DFT results

## Lu3Ru2Ge3 (space group Cmcm, No. 63)
r²SCAN results
average volume per atom: 19 Å³/atom